We ran DFT (PBEsol) on MoAu6Zn (space group P4/mmm) and found that its lowest zone-centre optic mode frequency (negative when imaginary) is 54.79 cm-1.

When Sn4SSe2Te (space group P2/m, no. 10) is calculated with SevenNet-0 (machine-learned potential), the cell volume per atom is 28 Å^3/atom.